Calculated properties

crystal; system; theory; remark; energy for the molecule to squeeze through the adlayer, with the gas-phase molecule as zero [eV]
SiH4 adsorbed on Si-terminated C54-TiSi2(111) precovered with 10.3 Cl per nm²; 1.36 nm² cell; rev-vdW-DF2; "the layer has a lower arrangement that the search missed; may include a further rebuilding of the surface; a rough estimate, and no saddle; the path's top lies elsewhere"; 0.43
RhCl(PF3)2(ads) on C2H5-precovered Rh(111) with a C2H5 areal density of 5.1 × 10^14 cm⁻²; in-plane cell area 1.57 nm²; RPBE//rev-vdW-DF2; a rough estimate, and no saddle; 1.12
H2 adsorbed on the mixed aluminum/nickel-terminated (110) face of NiAl already covered with 8.5 chlorine atoms per square nanometer; in-plane cell area 0.94 nm²; r²SCAN+rVV10//rev-vdW-DF2; a rough estimate, and no saddle; 0.79
H2 adsorbed on Ru(0001) precovered with 2.5 chd per nm²; 1.59 nm² cell, chd: 1,3-cyclohexadiene; rev-vdW-DF2; a rough estimate, and no saddle; 0.14
SiH4 adsorbed on the mixed cobalt/silicon-terminated (100) face of CoSi already covered with 8.5 chlorine atoms per square nanometer; in-plane cell area 1.17 nm²; rev-vdW-DF2; a rough estimate, and no saddle; 0.29
Mo((CH3)3CN)2(N(CH3)2)2 adsorbed on Mo(110) precovered with 3.4 N(CH3)2 per nm²; in-plane cell area 1.75 nm²; r²SCAN+rVV10//rev-vdW-DF2; a rough estimate, and no saddle; 0.30
Al(C2H5)3 adsorbed on Al-terminated θ-CuAl2(001) precovered with 8.2 Cl per nm²; 1.46 nm² cell; optB88-vdW//rev-vdW-DF2; a rough estimate, and no saddle; -0.09